Computed values

Compound	Symmetry	System	measured	Functional	Remark	Surface energy [J m-2]
Ir4Rh5	I4/mmm	(100) surface, 8.1 Å film	-	DFT-HSE06	doubtful: it includes the strain energy of another functional's geometry	2.8
Mg7In2	P-31m	(11-20) surface, 5.5 Å film	-	MACE-MPA-0 (machine-learned potential)	doubtful: the cells may differ in a second way, such as a distortion that only some of them made, so their differences needn't come from the stated change	0.6
NbSn$_2$ (100) surface	I4/mmm	5.4 Å film	-	DFT-PBEsol	-	1.4
K$_2$CuNbSe$_4$ (100) surface	Fddd	4.3 Å film	-	HISS	doubtful: it includes the strain energy of another functional's geometry	0.9
Ti$_3$Ru$_2$Sn$_3$ (10-10) surface	P-62m	6.3 Å film	-	DFT-PBEsol	-	1.9
RuCo$_4$Ni$_3$ (110) surface	Pmm2	8.1 Å film	-	PET-OMat-S (machine-learned potential)	-	2.1
Ta$_2$Se$_3$ (010) surface	P2$_1$/m	5.0 Å film	-	HSE12	doubtful: it includes the strain energy of another functional's geometry	0.7
SnAs (100) surface	I4mm	4.0 Å film	-	DFT-PBEsol	-	0.6
Zr$_2$Ru$_3$PdSi$_3$ (010) surface	Amm2	16.3 Å film	-	PET-OMAD-S (machine-learned potential)	-	2.5
ZrTa$_2$C$_3$ (001) surface	I4/mmm	6.8 Å film	-	r2SCAN+rVV10	doubtful: it includes the strain energy of another functional's geometry	2.1
YRh$_2$As$_2$ (100) surface	P4/nmm	4.2 Å film	-	DFT-HSE06	doubtful: it includes the strain energy of another functional's geometry	1.1
Sr$_2$Au$_2$PAs (11-20) surface	P-6m2	6.6 Å film	-	r2SCAN+SOC	doubtful: it includes the strain energy of another functional's geometry	0.9
Pb$_2$SSe (110) surface	I4$_1$/amd	6.4 Å film	-	DFT-PBEsol	-	0.6
LiFeAl$_2$O$_6$ (010) surface	C2/m	4.2 Å film	-	r2SCAN+rVV10	not the ground state; doubtful: it includes the strain energy of another functional's geometry	1.8
LiInF$_3$ (110) surface	P-1	8.8 Å film	-	optB86b-vdW	doubtful: it includes the strain energy of another functional's geometry	0.8
Ti2Ag3	P4/nmm	(100) surface, 10.0 Å film	-	DFT-r2SCAN	-	1.6
CsAuTeSe$_2$ (001) surface	C2/c	10.9 Å film	-	DFT-HSE06	-	0.1
Ga3AlPSb3	P3m1	(11-20) surface, 8.4 Å film	-	SevenNet-l3i5 (machine-learned potential)	-	0.4
Au$_4$Ag (110) surface	C2/m	10.3 Å film	-	r2SCAN+SOC	doubtful: it includes the strain energy of another functional's geometry	1.2
TiHfNbC$_3$ (110) surface	I4mm	4.5 Å film	-	PET-OMAD-S (machine-learned potential)	-	1.8
Ag$_2$HgGeSeTe$_3$ (010) surface	Cm	4.4 Å film	-	PET-MAD-S 1.6 (machine-learned potential)	-	0.3
Y2CuTe	Cmcm	(100) surface, 8.1 Å film	-	r2SCAN+SOC	doubtful: it includes the strain energy of another functional's geometry	1.0
Hf$_2$ZnSi (010) surface	P2$_1$/m	9.2 Å film	-	BEEF-vdW	doubtful: it includes the strain energy of another functional's geometry	2.1
YInO3	Pnma	(001) surface, 8.2 Å film	-	DFT (LDA)	doubtful: it includes the strain energy of another functional's geometry	1.6
Cu3Au-type ZrPt$_3$ (111) surface	-	4.6 Å film	-	HSE12	doubtful: it includes the strain energy of another functional's geometry	2.0
TiPd$_4$ (001) surface	I4/m	7.7 Å film	-	BLYP	doubtful: it includes the strain energy of another functional's geometry	1.0
K$_2$PtH$_4$ (100) surface	P4$_2$/mnm	11.1 Å film	-	DFT-HSE06	-	0.2
Ca$_3$Pt$_4$Ga$_2$ (010) surface	C2/m	6.4 Å film	-	DFT-PBEsol	-	1.2
LaIrRhSb$_2$ (100) surface	P4/nmm	4.6 Å film	-	SevenNet-l3i5 (machine-learned potential)	-	0.5
VCrRuGa (110) surface	F-43m	8.4 Å film	-	WC	doubtful: it includes the strain energy of another functional's geometry	2.3
Sc4TiAs5	I4/m	(100) surface, 8.4 Å film	-	PET-OMat-S (machine-learned potential)	-	0.9
SiC	Amm2	(010) surface, 12.6 Å film	SiC (phase not stated): mean surface energy 2.8 J/m² (ceramic)	DFT-HSE06	doubtful: it includes the strain energy of another functional's geometry	2.6